[r2SCAN+rVV10] MnAlSb2O6 in P-1: density = 4.87 g cm⁻³, energy above the convex hull of competing phases = 34 meV atom⁻¹, cohesive energy Ec = 5.06 eV per atom